Simulation summary

BiCd<sub>3</sub>I<sub>3</sub> [No. 6] by r2SCAN meta-GGA => transverse speed of sound in a polycrystal 0.955 km/s, elastic Debye temperature 90.90 K